Computed values

Compound & Symmetry & System & Method & Remark & Result \\
\hline
GaN (wurtzite), Dy content 16.7% of cation sites & - & zero pressure, one Ga$_{40}$Dy$_8$N$_{48}$ SQS & DFT-LDA & not checked against measurements & c-axis longitudinal speed of sound under open-circuit conditions 6.65 km/s \\
the gas-phase reaction CrI2 → CrI + I & - & - & PBE0-D3(BJ) & - & interatomic distance from chromium to the iodine atom of the leaving ligand in the reactant 2.521 angstrom; summed Wiberg-Mayer bond order to the departing ligand 0.82; compliance-based force constant of the bond that breaks 154 N/m; net charge on the dissociating ligand in the undissociated reactant from Bader analysis -0.54 e; vertical bond dissociation energy, electronic energy only 259 kJ/mol \\
gas-phase reaction WCl5 + cyclo[NHSiH2NHSiH2] → W(cyclo[NSiH2NHSiH2])Cl4 + HCl & - & second reactant: a molecular model of a silazane ring of two Si; surface modeled: silicon nitride & transition-state theory with Eckart tunneling on ωB97M-V//ωB97X-D3(BJ) & not checked against measurements; a structure keeps a stray imaginary mode; overstated, as the saddle lies below the reactants; strong spin-orbit coupling is left out & log10 of the fraction of collisions leading to reaction at 100 °C (high-pressure limit) -3.8; log10 of the fraction of collisions leading to reaction at 200 °C (high-pressure limit) -4.2; log10 of the fraction of collisions leading to reaction at 300 °C (high-pressure limit) -4.4; log10 of the fraction of collisions leading to reaction at 400 °C (high-pressure limit) -4.5 \\
argon–molybdenum neutral-atom pair in isolation & - & lowest state identified, atoms colliding head-on, vs. initial relative kinetic energy & scalar-relativistic CCSD(T) & not checked against measurements & distance of closest approach at 1 eV 2.346 angstrom; distance of closest approach at 3 eV 2.012 angstrom; distance of closest approach at 10 eV 1.657 angstrom; distance of closest approach at 30 eV 1.365 angstrom; distance of closest approach at 100 eV 1.054 angstrom; distance of closest approach at 300 eV 0.808 angstrom \\
Zn and Hf co-doped wurtzite AlN (8.33% and 8.33% of cation sites, respectively) & - & (0001) film, +1% biaxial strain, one Al$_{40}$Zn$_4$Hf$_4$N$_{48}$ SQS & r²SCAN+rVV10 & not checked against measurements & κ$_⊥$ (static, perpendicular to c, fixed strain) 8.72; static dielectric constant along c at fixed strain 11.63 \\
reaction Ti(CH3CH(CH2)CH3)CpCl2* → Ti(CH3C(CH2)CH3)CpCl2* + H* on Al-terminated γ-TiAl(110) & - & - & harmonic transition-state theory on RPBE//rev-vdW-DF2 & may include the slab's own magnetism; the barrier may be too low, as DFT didn't follow the whole path; the barrier may be far too high, as the path may not begin at the reactant's lowest pose & decadic logarithm of the forward rate coefficient in s⁻¹ at 200 °C 5.1; decadic logarithm of the forward rate coefficient in s⁻¹ at 300 °C 6.4; decadic logarithm of the forward rate coefficient in s⁻¹ at 400 °C 7.4; log10 of the reverse rate constant in s⁻¹ at 300 °C, per site at unit coverages 5.1 \\
polar Pca2₁ phase of ZrO$_2$ with 9.38 cat.% Ca and compensating vacancies on 4.69% of O sites & - & cell and ions relaxed to zero stress, single Zr$_{29}$Ca$_3$O$_{61}$ SQS cell, single-domain state, 1 along the long axis, 3 along P measured from the fluorite phase & DFT (PBEsol) & not checked against measurements; the polar phase is strongly distorted; uncertain, as one strain is very soft; functionals disagree widely & piezo coefficient d33 -1.6 pm/V \\
zeta-Nb$_2$O$_5$ & - & Cr replacing Nb & r²SCAN with HSE06 band edges & a charge may not be stable; such peaks were too low in GaN; this method missed its lab check on levels & peak photon energy emitted if hole capture by the -1 charge state is radiative 1.45 eV \\
NH$_2$/H-terminated AlN(10-10) (one NH$_2$ on each surface Al, one H on each surface N) & - & band of the scissor of NH2 bonded to Al (4 modes per cell) at the reacting site before the step N-H* + Hf(NMe2)4 → N-Hf(NMe2)3* + HNMe2, 0.9 nm² per periodic cell & r²SCAN+rVV10 & not checked against measurements & infrared intensity per cell for polarization perpendicular to the surface 74 km/mol \\
ZrSiO$_4$ & I4$_1$/amd, No. 141 & Si vacancy defect, energetically preferred configuration in each charge state & HSE06 hybrid DFT & the same atoms are lower as another defect; a doubtful state; the supercell may bias an open shell's anisotropy; not checked against measurements & defect level E(0/-1) − E$_v$, hydrostatic strain with ΔV/V₀ = -1.5% 2.274 eV; defect level E(0/-1) − E$_v$, hydrostatic strain with ΔV/V₀ = +1.5% 2.284 eV; defect level E(0/-1) − E$_v$, (001) biaxial strain of -2% 2.290 eV; defect level E(0/-1) − E$_v$, (001) biaxial strain of +2% 2.276 eV; defect level E(0/-1) − E$_v$ in the most stable orientation, uniaxially stressed along [100] to -1% strain 2.286 eV; defect level E(0/-1) − E$_v$ in the most stable orientation, uniaxially stressed along [100] to +1% strain 2.279 eV \\
normal Ga-O bond near the interface of a-HfO$_2$ on a-InGa$_3$Zn$_2$O$_8$ & - & 2.2 Å into the amorphous InGa3Zn2O8 from interface 1, total charge 0, reaction: Ga-O + H2 → Ga-H + H-O & HSE06 + transition-state theory with a kT/h prefactor & one path at one site in one model; the bonds that change differ from those named; not checked against measurements & log10 k$_f$ (k$_f$ in s⁻¹, ZPE-corrected) at 125 °C -3.3; log10 k$_f$ (k$_f$ in s⁻¹, ZPE-corrected) at 400 °C 3.5; log10 of the ZPE-corrected reverse rate constant in s⁻¹ at 125 °C -4.1; log10 of the ZPE-corrected reverse rate constant in s⁻¹ at 400 °C 3.1 \\
α-cristobalite SiO$_2$ (101) with silanol number α$_{OH}$ = 4.9 nm⁻² (single silanols) & - & Si atom (in H3OSi; bonded to 2 H and O, and to O of the surface) of the adsorbed product of the step O-SiH2I* + H2O → O-SiH2(OH)* + HI (earlier: SiH2I2 binds at O-H and loses I as HI), surface concentration Γ = 0.61 nm⁻² & PBEsol ΔSCF on r²SCAN+rVV10 geometries & its lab check passed, but had no case like this; the product may have lower forms & Si 2p3/2 core-level binding energy (CLBE, from the surface's pre-adsorption vacuum level, aligned to one measured peak) 107.70 eV; Si 2p3/2 core-level shift with respect to the substrate line -0.70 eV \\
amorphous oxide with a metal composition of In:Ga:Zn = 1:3:2 & - & Zn atom (bonded to 5 O; 3.94 Å from the defect) at an O vacancy holding one H (charge +1; as H on metal; the missing O was bonded to 3 Ga; nearest metals Ga at 1.7 Å, Ga at 1.9 Å, Ga at 2.0 Å, Zn at 3.5 Å and Zn at 3.5 Å) & HSE06 on r²SCAN geometries & such values missed their lab check; a learned potential made the glass & nuclear quadrupole coupling constant C_Q of ⁶⁷Zn -11.8 MHz \\
α-PbO$_2$-type TiO$_2$ with 1 Y and 1 Sb both substituting for Ti per 8 formula units & - & lowest-energy configuration found, zero stress, space group C2 & r²SCAN+rVV10 & not checked against measurements; the α-PbO2-type cell's phonons weren't tested & mean bond distance around Ti 1.932 angstrom; effective coordination number of Ti 5.3; mean bond distance around Sb 2.013 angstrom; effective coordination number of Sb 5.9; mean bond distance around Y 2.215 angstrom; effective coordination number of Y 5.8 \\
N on O's site in amorphous InGaZnO4 of low density (4.75 g/cm³) & - & at an O site originally bonded to Ga at 1.88 Å, Zn at 2.01 Å, In at 2.26 Å, In at 2.45 Å & DD-PBE0 & a learned potential made the glass; not checked against measurements, and a related check on crystals missed; one site in one model & transition level (-/+) below E$_c$ 1.33 eV; transition level (-/+) above E$_v$ 2.76 eV \\
beta-Si$_3$N$_4$ & - & Mg replacing Si adjacent to Si on the N site, -2 charge state, slightly distorted from Cs to C1 symmetry & RPBE at r²SCAN's lattice & further local modes may be missing & average distance between the defect Mg atom and 3 neighboring N atoms 1.915 angstrom \\